Computed values

- wurtzite GaN (P63mc), F on N's site next to P on N's site, charge +2, atom: Ga with 2 N at 1.87 Å, 1 P at 2.18 Å and 1 F at 2.24 Å, 2.2 Å from the defect: r2SCAN net Bader charge on Ga in the ground state 1.41 e, change in Ga Bader charge relative to the perfect crystal -0.20 e
- cation–anion codoped Pca2₁ HfO2 (V on 12.5% of cation sites, N on 6.25% of anion sites), stress-free, Hf28V4O60N4 SQS supercell, one configuration: r2SCAN (remark: not checked against measurements) cell length a 5.322 Å, b-axis lattice parameter 4.997 Å, c-axis lattice constant 5.055 Å
- amorphous In-Zn oxide (In:Zn = 1:3), In atom (neighbours O at 2.09, 2.13, 2.14, 2.16 and 2.17 Å; nearest metal Zn at 3.05 Å; 5.27 Å from the defect) at an O vacancy (charge +1; the missing O was bonded to 2 In and 2 Zn; nearest metals In at 1.8 Å, Zn at 2.3 Å, In at 2.6 Å, Zn at 3.2 Å and Zn at 3.3 Å): LAK on r2SCAN geometries (remark: not checked against measurements; a learned potential made the glass; it may ionize in a larger cell; the isotropic part lacks core polarization; this form is never the stable one in HSE06) Fermi contact term for ¹¹⁵In 60.7 MHz, principal ¹¹⁵In hyperfine coupling constant of least magnitude 58.6 MHz, ¹¹⁵In HFCC (intermediate-magnitude principal component) 58.9 MHz, ¹¹⁵In A-tensor principal value (largest by absolute value) 64.5 MHz
- zinc-blende Ge0.5Si0.5, substitutional Sn impurity at the Ge site, ordered cell, neutral defect density 1e20 cm⁻³: HSE06 (partly with r2SCAN force constants) + T-matrix and Boltzmann transport (remark: the same calculation in r2SCAN missed its lab check; the real, disordered material conducts heat much less well) average inverse relaxation time for phonon-defect scattering at 0.5 THz 0.0047 ns⁻¹, average inverse relaxation time for phonon-defect scattering at 1 THz 0.094 ns⁻¹, average inverse relaxation time for phonon-defect scattering at 1.5 THz 0.75 ns⁻¹, average inverse relaxation time for phonon-defect scattering at 2 THz 6.5 ns⁻¹, average inverse relaxation time for phonon-defect scattering at 3 THz 57 ns⁻¹, average inverse relaxation time for phonon-defect scattering at 4 THz 30 ns⁻¹
- Ti in place of one Ir atom 2.3 Å below the Al/Ir-terminated IrAl(110) surface: BEEF-vdW on rescaled rev-vdW-DF2 geometries (remark: the same calculation in rev-vdW-DF2 missed its lab check on pure metals) energy to replace one iridium atom with titanium using the elemental solids as reservoirs 0.61 eV, segregation energy relative to the equivalent site 4.4 Å below the surface (negative if this site is favored) -1.01 eV
- a free-standing (100) film of 6 cation layers cut from monoclinic (P21/c) Hf0.5Zr0.5O2, Hf and Zr in alternate planes, with 1 HCl taken up on each face per 27 Å² cell: r2SCAN+rVV10 (remark: not checked against measurements; sensitive to the arrangement of H) ECoN in cation layer 1 (numbered from the side with the higher vacuum level) 5.8, ECoN in cation layer 2 (numbered from the side with the higher vacuum level) 6.7, ECoN in cation layer 3 (numbered from the side with the higher vacuum level) 6.8, ECoN in cation layer 4 (numbered from the side with the higher vacuum level) 6.8, ECoN in cation layer 5 (numbered from the side with the higher vacuum level) 6.7, ECoN in cation layer 6 (numbered from the side with the higher vacuum level) 5.9
- the reaction Ti(N(CH3)2)2(HCl)NCl* → Ti(N(CH3)2)2NCl* + HCl* on N/Ti-terminated TiN(100): harmonic transition-state theory on rev-vdW-DF2 (remark: this method missed its lab check on barriers; the barrier may be far too high, as the path may not begin at the reactant's lowest pose; a reactant or product has no intact minimum) log10(kf/s⁻¹) at 200 °C 5.4, log10(kf/s⁻¹) at 300 °C 6.9, log10(kf/s⁻¹) at 400 °C 8.0
- β-Si3N4 (P63/m), P on Si's site, net spin 0 μB at charge -1 and 1 μB at charge -2: HISS (remark: it has rearranged away from the named sites; one charge is never the lowest (negative U); such values missed their lab check) Franck-Condon photoionization energy for electron release from charge -2 3.14 eV, vertical emission energy for radiative capture of a hole by the defect in charge state -2 3.49 eV